Computed values

crystal; space group; method; remark; B/G ratio; longitudinal speed of sound [km s⁻¹]; shear sound velocity [km s⁻¹]; mean sound velocity vm [km s⁻¹]; θ_Debye [K]; minimum lattice thermal conductivity κ_min [W/mK]
intermetallic LaZrPd4Al2; P-6m2; r2SCAN meta-GGA; metallic, and in good metals electrons carry most of the heat; 3.42; 4.54; 2.08; 2.34; 262; 0.68
Pt2AuGa; P4/mmm; r2SCAN meta-GGA; metallic, and in good metals electrons carry most of the heat; 4.18; 3.86; 1.64; 1.86; 222; 0.64
CuSc5Te8; F-43m; r2SCAN+rVV10; -; 3.45; 3.81; 1.74; 1.96; 188; 0.42
Y5ScIn3; P-62m; r2SCAN meta-GGA; metallic, and in good metals electrons carry most of the heat; 1.82; 4.25; 2.39; 2.66; 262; 0.55
strontium rhodium indium nitride (Sr2RhInN); P4/mmm; r2SCAN meta-GGA; metallic, and in good metals electrons carry most of the heat; 2.73; 4.04; 2.00; 2.25; 234; 0.55
barium strontium copper oxide (BaSrCu2O4); Amm2; r2SCAN meta-GGA; -; 2.41; 5.09; 2.63; 2.94; 352; 0.93
zirconium chromium phosphide (ZrCr5P3); P2_1/m; r2SCAN meta-GGA; metallic, and in good metals electrons carry most of the heat; 1.34; 6.66; 4.07; 4.49; 564; 1.5
Zr6GeBi2; P-62m; r2SCAN meta-GGA; metallic, and in good metals electrons carry most of the heat; 2.04; 4.69; 2.56; 2.85; 300; 0.68
strontium copper tantalum oxide (Sr2CuTaO6); C2/m; r2SCAN meta-GGA; -; 2.16; 5.31; 2.84; 3.17; 404; 1.1
barium iron oxide (Ba3Fe2O8); C2/m; r2SCAN+U; -; 2.65; 4.61; 2.31; 2.59; 308; 0.82
CaMgZn; P4/nmm; r2SCAN meta-GGA; metallic, and in good metals electrons carry most of the heat; 2.08; 4.58; 2.48; 2.76; 282; 0.62
GeO; P212121; r2SCAN meta-GGA; -; 1.58; 3.41; 2.00; 2.21; 265; 0.66
calcium copper scandium telluride (CaCuScTe3); P2_1/m; r2SCAN+rVV10; -; 2.29; 3.61; 1.90; 2.12; 211; 0.46
yttrium iridium copper silicide (Y3Ir2Cu2Si4); Immm; r2SCAN meta-GGA; metallic, and in good metals electrons carry most of the heat; 1.62; 5.74; 3.34; 3.70; 424; 1.0
barium palladium silver antimonide (Ba2PdAgSb2); P-6m2; r2SCAN+rVV10; metallic, and in good metals electrons carry most of the heat; 2.02; 3.61; 1.97; 2.20; 210; 0.43
Ba4(HF2)(PF6)3F4; P-1; r2SCAN meta-GGA; -; 2.11; 3.51; 1.89; 2.11; 261; 0.70
yavapaiite-type BaSn(PO4)2; -; r2SCAN meta-GGA; -; 1.65; 5.34; 3.09; 3.43; 422; 1.1
intermetallic Sc5Fe; C2/m; r2SCAN meta-GGA; metallic, and in good metals electrons carry most of the heat; 1.69; 5.46; 3.14; 3.48; 371; 0.84
CoRh2Al4; P4/mmm; r2SCAN meta-GGA; metallic, and in good metals electrons carry most of the heat; 2.16; 6.43; 3.44; 3.84; 473; 1.3
Pd6Au5Bi; Immm; r2SCAN meta-GGA; metallic, and in good metals electrons carry most of the heat; 4.14; 3.67; 1.57; 1.77; 206; 0.58
gold zinc antimonide (Au5ZnSb); P4/mmm; r2SCAN meta-GGA; metallic, and in good metals electrons carry most of the heat; 5.61; 3.13; 1.19; 1.35; 149; 0.43
Sc6AuAs2Se3; C2/m; r2SCAN meta-GGA; metallic, and in good metals electrons carry most of the heat; 1.97; 5.03; 2.77; 3.09; 334; 0.78
calcium tin iodide (CaSnI4); C2/m; r2SCAN+rVV10; -; 1.88; 2.34; 1.30; 1.45; 126; 0.23
Na2B2Se7; C2/c; r2SCAN meta-GGA; -; 2.12; 2.97; 1.60; 1.79; 184; 0.41
barium titanium selenide (BaTi4Se8); R-3m; r2SCAN+rVV10; metallic, and in good metals electrons carry most of the heat; 1.63; 3.82; 2.22; 2.46; 244; 0.51
barium strontium silicide (Ba3SrSi2); Pmc2_1; r2SCAN meta-GGA; -; 1.93; 3.13; 1.74; 1.93; 172; 0.33
intermetallic MgZr2Rh2; P4/mbm; r2SCAN meta-GGA; metallic, and in good metals electrons carry most of the heat; 3.48; 5.06; 2.31; 2.60; 292; 0.76
Ba6N2Te3; R-3c; r2SCAN+rVV10; -; 1.76; 3.39; 1.93; 2.14; 197; 0.39
strontium iron fluoride (Sr2FeF6); P2_1/c; r2SCAN+U; -; 2.07; 4.16; 2.25; 2.51; 303; 0.79
nickel tin phosphide (Ni10SnP3); P-3m1; r2SCAN meta-GGA; metallic, and in good metals electrons carry most of the heat; 3.47; 5.85; 2.67; 3.01; 398; 1.2
defect chalcopyrite mercury indium selenide; -; r2SCAN+rVV10; -; 2.13; 2.98; 1.60; 1.79; 174; 0.37
CaRh2SiP; I4mm; r2SCAN meta-GGA; metallic, and in good metals electrons carry most of the heat; 1.69; 6.22; 3.58; 3.97; 469; 1.2